r2SCAN+rVV10 gives CH3N4NaO2 [P21/c] an elastic constant (C44) of 28.6 GPa, an elastic constant (C55) of 13.2 GPa, an elastic constant (C66) of 7.4 GPa, an elastic constant (C15) of 1.9 GPa, an elastic constant (C25) of 5.7 GPa and an elastic constant (C35) of 14.9 GPa.
r2SCAN predicts that Ni8Ge2B3 [Pmmn, #59] has an elastic constant (C11) of 264 GPa, an elastic constant (C12) of 177 GPa, an elastic constant (C13) of 174 GPa, an elastic constant (C22) of 363 GPa, an elastic constant (C23) of 151 GPa and an elastic constant (C33) of 336 GPa.
r2SCAN gives CaV2O6 [C2/m] an elastic constant (C44) of 61.3 GPa, an elastic constant (C55) of 43.7 GPa, an elastic constant (C66) of 52.2 GPa, an elastic constant (C15) of -11.4 GPa, an elastic constant (C25) of -18.5 GPa and an elastic constant (C35) of -42.5 GPa.
r2SCAN gives Sc3HfCu4 [R-3m, #166] an elastic constant (C11) of 173 GPa, an elastic constant (C12) of 76.7 GPa, an elastic constant (C13) of 69.1 GPa, an elastic constant (C33) of 180 GPa, an elastic constant (C44) of 42.5 GPa and an elastic constant (C14) of -8.6 GPa.
r2SCAN predicts that Y4Co4Ga [C2/m, #12] has an elastic constant (C44) of 25.3 GPa, an elastic constant (C55) of 29.4 GPa, an elastic constant (C66) of 33.6 GPa, an elastic constant (C15) of 3.7 GPa, an elastic constant (C25) of -5.5 GPa and an elastic constant (C35) of -1.5 GPa.
r2SCAN gives Li3NdBi2 [P-3m1, #164] an elastic constant (C11) of 88.5 GPa, an elastic constant (C12) of 15.7 GPa, an elastic constant (C13) of 18.3 GPa, an elastic constant (C33) of 81.2 GPa, an elastic constant (C44) of 31.7 GPa and an elastic constant (C14) of -15.5 GPa.
r2SCAN+U gives BaCuFeF7 [Cc] an elastic constant (C11) of 120 GPa, an elastic constant (C12) of 40.9 GPa, an elastic constant (C13) of 47.8 GPa, an elastic constant (C22) of 105 GPa, an elastic constant (C23) of 56.1 GPa and an elastic constant (C33) of 82.1 GPa.
r2SCAN predicts that FeGeS [P21/c, #14] has an elastic constant (C11) of 238 GPa, an elastic constant (C12) of 37.5 GPa, an elastic constant (C13) of 95.0 GPa, an elastic constant (C22) of 336 GPa, an elastic constant (C23) of 67.8 GPa and an elastic constant (C33) of 308 GPa.